DFT results

α-CsCl in Pm-3m; PBEsol; total (electronic + ionic) dielectric constant 8; vs experiment: static permittivity 7.2 (table mostly at 300 K)
LaLuGeI2, freestanding sheet; PBEsol (remark: doubtful: the gap is so narrow that the bands may be inverted); conduction-band effective mass 0.20 m_0
Mo4SSe7 in P3m1; r²SCAN+rVV10 (remark: doubtful: it includes the strain energy of another functional's geometry); formation energy per atom -0.8 eV atom⁻¹
BAs (boron monoarsenide) in F-43m, at the lattice parameters of BP; PBEsol; total (electronic + ionic) dielectric constant 10
KNbO3 in Amm2, started as Amm2; PBEsol0; computed VBM–CBM gap 4.2 eV
IrPdNi2Ge4 in Pm; SevenNet-0 (machine-learned potential); atomic volume 15 Å³/atom
SnZnSi2O6 in C2/c; HSE06@PBE; computed VBM–CBM gap 4.2 eV
EuSnNSb in P3m1; PBE (remark: doubtful); N(E) within ~0.2 eV of EF 0.532 states/eV per atom; spin polarization near the Fermi level 25.92 %
Mn3Co3S8 in R-3m, biaxially strained by +2.4% in the (0001) plane; LDA; N(E) within ~0.4 eV of EF 0.698 states/eV per atom; spin polarization near the Fermi level 4.90 %; largest local spin magnetic moment μ_spin 2.699 μB
MgZnO2 in Cm, biaxially strained by -1% in the (010) plane; rigid-ion Morse (force field); atomic volume 12 Å³/atom
YSc2GaN4 in R3m; PBE; elastic constant C13 86.98 GPa; elastic constant C33 375.2 GPa; elastic constant C44 80.37 GPa; Poisson's ratio (Hill) 0.297; polycrystalline longitudinal sound velocity 7.488 km/s; S-wave velocity of the polycrystalline material 4.024 km/s
FePtPd in Imm2; PBE; formation energy per atom -0.2 eV atom⁻¹